First-principles data

r2SCAN-L predicts that CaAg3Ga2 (Cmmm) (-2% biaxial strain in the (001) plane) has a volume of 19.2 Å^3/atom.
DFT-PBEsol predicts that tetragonal BSi₂As (I4̄2d, no. 122) has a volume of 16.2 Å^3/atom.
DFT-PBEsol gives trigonal La₃Sb₂Se (P3̄m1, no. 164) a volume of 31.5 Å^3/atom.
r2SCAN+D3(BJ) predicts that Hg2OTe (I-42d) has a volume of 24.6 Å^3/atom.
DFT-PBEsol gives InGa2Al3As4Sb2 (Cm) (+3% uniaxial strain along [100]) a volume of 25.9 Å^3/atom.
DFT-r2SCAN gives rhombohedral Hf₂NbC₂ (R3̄m, no. 166) a volume of 14.2 Å^3/atom.
r2SCAN+SOC gives hexagonal YPd₂Al₃ (P6/mmm, no. 191) ((101̄0)-plane biaxial strain: +1.5%) a volume of 17.8 Å^3/atom.
DFT-r2SCAN gives K2HOCl (P21/m) (-1% uniaxial strain along [001]) a volume of 20.9 Å^3/atom.